Calculated properties

DFT (PBEsol) run on SrLa₄Se₅ (I4/mmm, no. 139) finished: near-Fermi-level density of states (DOS, window half-width ≈ 0.2 eV) = 0.523 states/eV per atom, polycrystalline shear modulus in the Voigt-Reuss-Hill approximation = 35.19 GPa, isotropic Young's modulus in the Voigt–Reuss–Hill (VRH) scheme = 90.44 GPa, elastic constant C11 = 118.8 GPa, elastic constant C12 = 78.20 GPa, elastic constant C13 = 17.14 GPa
SevenNet-0 (machine-learned potential) run on La₂MnReIn₁₀ (I4/mmm, no. 139) finished: polycrystalline shear modulus in the Voigt-Reuss-Hill approximation = 19.59 GPa, isotropic Young's modulus in the Voigt–Reuss–Hill (VRH) scheme = 52.26 GPa, highest zone-center phonon frequency of the computed cell = 156.3 cm^-1, ΔE_mix vs. P4/mmm LaMnIn₅ and P4/mmm LaReIn₅ = 0.849 meV atom⁻¹, Voigt-Reuss-Hill Poisson ratio ν_VRH = 0.334, longitudinal wave velocity of the polycrystalline aggregate = 3.142 km s⁻¹
r2SCAN+SOC run on BaCuZnAl (R3m, no. 160), germanium-for-aluminum substitution, 1/8 substitution finished: near-Fermi-level density of states (DOS, window half-width ≈ 0.4 eV) = 0.517 states/eV per atom
MACE-MPA-0 (machine-learned potential) run on Ba₂SrFe₂SnO₉ (P3̄m1, no. 164) (remark: doubtful: the cell and its end members may not have kept one structure) finished: ΔE_mix vs. P3̄m1 Sr₃Fe₂SnO₉ and P3̄m1 Ba₃Fe₂SnO₉ = 0.819 meV atom⁻¹
DFT (r2SCAN) run on Zr₃W₂ (Fmmm, no. 69) finished: near-Fermi-level density of states (DOS, window half-width ≈ 0.4 eV) = 1.319 states/eV per atom
DFT (r2SCAN) run on BaPdAgZn (R3m, no. 160) finished: unit-cell parameter a = 4.516 Å, cell parameter along the c axis = 16.87 Å, density = 6.974 g/cc, average distance from each atom to its closest neighbor = 2.810 Å, mean separation ⟨d⟩ between silver and its 6 closest neighbors = 2.745 Å
DFT (r2SCAN) run on Cd₂HgZnTe₄ (Pm, no. 6), neutral tellurium-site vacancy (next to 3 Cd and 1 Zn), 32-atom simulation cell finished: theoretical largest gap near EF = 1.144 eV, theoretical energy gap between occupied and unoccupied states = 1.144 eV
DFT (r2SCAN) run on SrIr₂GaSn (P4/nmm, no. 129), neutral iridium-site vacancy (4-fold site), 30-atom supercell, referenced to the pure elements finished: ΔEf = 0.81 eV
hybrid DFT (HSE06) run on gray antimony (Sb), lithium substitutional, 1/32 substitution finished: substitutional energy = -0.07 eV
AM05 run on Cs₂AgCl (Cmcm, no. 63), (001)-oriented surface, 19.5 Å thick film (remark: doubtful: it includes the strain energy of another functional's geometry) finished: γ_surf = 0.23 J m⁻²
r2SCAN+rVV10 run on TiNi₂Cu (Pmmn, no. 59), (100)-oriented surface, 8.3 Å thick film finished: γ_surf = 2.41 J m⁻²
DFT (r2SCAN) run on TlIn₄I₅ (R3̄m, no. 166), neutral indium-on-iodine antisite defect (site 1 of 3), 30-atom simulation cell finished: mean radial shift ⟨Δr⟩ of the defect's first neighbours (negative if inward) = -0.313 Å, largest atomic shift in the host crystal = 0.323 Å